Computed values

PBE0-D3(BJ)/SMD//B3LYP-D4 predicts that the Si–N bond-breaking reaction between H2F3⁻ and a cluster mimicking silicon nitride (Si(OH)2F-NHSiH3) under aqueous conditions (3 extra explicit H2O, [etchant] = 1 M, associative pathway) (remark: this method missed its lab check; ωB97M-V's Si-N barriers are far below those from measured etch rates) has a Gibbs energy barrier at 25 °C (largest rise from the reactants or any minimum reached first) of 50.3 kJ/mol and a log10 of the Eyring rate per bond in s⁻¹ (25 °C, 1 mol/L of etchant) of 4.0.
ωB97M-V/C-PCM//B3LYP-D4 gives the cleavage of the Si–N bond of the silicon nitride cluster model SiF3-N(SiH3)2 by HF in aqueous solution (6 extra explicit H2O, [etchant] = 1 M, associative pathway) (remark: this method missed its lab check; ωB97M-V's Si-N barriers are far below those from measured etch rates) a Gibbs energy barrier at 25 °C (largest rise from the reactants or any minimum reached first) of 36.0 kJ/mol and a log10 of the Eyring rate per bond in s⁻¹ (25 °C, 1 mol/L of etchant) of 6.5.
PBE0-D3(BJ)/SMD//B3LYP-D4 gives the aqueous Zr(OH)F2-OZr(OH)3 + HCl reaction (Zr–O cleavage, ZrO2 cluster model) (3 extra explicit H2O, [etchant] = 1 M (pre-associated), not the lowest path found, metal first coordinates the incoming group) (remark: this method missed its lab check; the metal has fewer neighbors than in many solids, so may react far more easily than its film; the metal may hold too few waters; ωB97M-V's barriers on metals are below measured ones; forms with a further bridge, which can be much lower, were left out) a Gibbs energy barrier at 25 °C (largest rise from the reactants or any minimum reached first) of 62.1 kJ/mol.
PBE0-D3(BJ)/SMD//B3LYP-D4 gives Si-H bond cleavage in SiH(GeH3)(OH)-H (a cluster model of SiGe) by F⁻ in aqueous solution (3 extra explicit H2O, [etchant] = 1 M, associative pathway) (remark: this method missed its lab check; rough, as its top isn't a saddle) a Gibbs energy barrier at 25 °C (largest rise from the reactants or any minimum reached first) of 80.5 kJ/mol and a log10 of the Eyring rate per bond in s⁻¹ (25 °C, 1 mol/L of etchant) of -1.3.